{"formula": "Ni2PtCoAl8", "sg": "C2/m, #12", "xc": "PET-OMat-S (machine-learned potential)", "volume [Å³/atom]": 14.0}
{"formula": "Al3PAs2", "sg": "P3m1, #156", "case": "under an applied pressure of 6 GPa", "xc": "DFT-LDA", "volume [Å³/atom]": 20.2}
{"formula": "In3GaP3As", "sg": "Amm2", "case": "+2% biaxial strain in the (001) plane", "xc": "r²SCAN", "volume [Å³/atom]": 25.4}
{"formula": "pseudobrookite-type TiAl2O5", "case": "+2.4% [010] uniaxial strain", "xc": "rigid-ion Morse (force field)", "remark": "doubtful: it relaxed to a cell whose proportions differ from the given one's by over 8%", "volume [Å³/atom]": 10.4}